L12 Pd3Sn (space group Pm-3m), Al substituting for Pd, 1 in 24 by GGA-PBEsol -> substitution energy -0.50 eV
Mn4CuAl5 (space group P4/mmm), (110) surface, 7.8 Å film by MACE-MPA-0 (machine-learned potential) -> surface energy 1.69 J/m²
Pd2PtGe2 (space group Cmc21), (100) surface, 7.6 Å film by PET-MAD-S 1.6 (machine-learned potential) -> surface energy 1.29 J/m²
MnNi2 (space group I41/amd), (001) surface, 5.4 Å film by PBEsol+SOC -> surface energy 2.44 J/m²
BaGaPd (space group P6_3/mmc) by rev-vdW-DF2 -> bulk modulus 48 GPa
Ag2AlGaO4 (space group I-4) by HSE06 -> formation energy -1.65 eV per atom
K2NiF4-type dicalcium silicate (space group I4/mmm), Sb substituting for Ca, 1 out of 10 by HSE06 -> net spin moment of the cell 1 μB, largest spin moment on one atom 0.170 μB
Ba2NiO6Sb (space group Fm-3m) by r²SCAN -> density of states within about 0.4 eV of the Fermi level 0.190 states/eV per atom